Calculated properties

Within scalar-relativistic MP2, an isolated Pd⁰–W⁰ atom pair (ΔE = E_pair − ΣE_atom, lowest electronic state identified) (remark: not checked against measurements) is found to have an interaction energy at a separation of 0.4 Å of 7668.9 eV, an interaction energy at a separation of 0.45 Å of 5301.9 eV, an interaction energy at a separation of 0.5 Å of 3737.0 eV, an interaction energy at a separation of 0.6 Å of 2005.3 eV, an interaction energy at a separation of 0.7 Å of 1142.8 eV and an interaction energy at a separation of 0.8 Å of 663.1 eV.
Bis(ethylcyclopentadienyl)ruthenium adsorbed on a full inhibitor layer of butanoic acid (bound by nPrCOOH → C4H7O2* + ½ H2; 6.3 per nm²), less one molecule per cell, on clean Ru(0001) surface (supercell area of 1.57 nm²) was studied in r2SCAN+rVV10, where its closest-contact distance r_min from adsorbate H to inhibitor H equals 2.19 Å, its z(Ru, precursor) − z(top heavy atom, undisturbed layer) equals 3.1 Å and its q_Bader of the adsorbed molecule equals 0.00 e.
Within PBEsol ΔSCF on r2SCAN geometries, the N(S)–N(S) complex in 2H-MoS2 (2H polytype, at the measured lattice, charge 0, atom: S with 3 Mo at 2.40 Å, 5.3 Å from the defect) (remark: such values missed their lab check, which had only other elements) is found to have a S 2p XPS chemical shift relative to the defect-free host of 0.00 eV.
The Be(Si)–H(i) complex in 4H-SiC (Si k-site, spin moment 1 μB at q = 0, 0 μB at q = -1, not the ground-state structure at q = -1 but a metastable one) was studied in HSE06 (remark: such energies were too low in their lab check), where its vertical PL energy, conduction band electron captured by the defect at q = 0 equals 2.42 eV and its vertical hole photoionization energy of the defect in charge state 0 equals 0.72 eV.
Within r2SCAN, a Ga atom (bonded to 5 O; 4.00 Å from the defect) at interstitial H (charge -1; as a hydroxyl; nearest metals Zn at 2.3 Å, Ga at 2.3 Å, Zn at 2.6 Å, Zn at 2.7 Å and In at 2.7 Å) in amorphous mixed oxide of indium, gallium and zinc in the atomic proportions 4:2:3 (remark: such values missed their lab check; a learned potential made the glass; metals trap two of the electrons, and in HSE06 such forms are almost never as stable as charge +1) is found to have a C_Q(⁷¹Ga) of 15.3 MHz and a quadrupole asymmetry parameter η of 0.29.
the gas-phase dissociative ionization e⁻ + SiCl2I2 → SiClI2⁺ + Cl + 2 e⁻ was studied in r2SCAN-D4//ωB97X-D3(BJ) (remark: not checked against measurements), where its Eth (thermochemical, 0 K) equals 11.76 eV.
gaseous CrCp2 (name: bis(cyclopentadienyl)chromium) was studied in r2SCAN-D4//ωB97X-D3(BJ), where its Eel(quintet) − Eel(triplet) equals 0.50 eV.
The C(Al)–Va(Al) complex in α-Al2O3 (charge -1, spin 1/2, about C1 symmetry, nucleus: O with 4 Al at 1.86 to 2.05 Å, 2.32 Å from the atom with the most spin) was studied in HSE06, where its isotropic hyperfine interaction with the oxygen-17 nucleus equals -26.5 MHz, its ¹⁷O anisotropic HFCC A_aniso (A∥ = A_iso + 2A_aniso) equals -21.3 MHz, its nuclear quadrupole coupling constant of ¹⁷O equals 3.12 MHz, its η equals 0.58, its net spin within the atom's Voronoi cell equals 0.121 electrons and its l = 0 projected spin population in the atom's PAW sphere equals 0.004 electrons.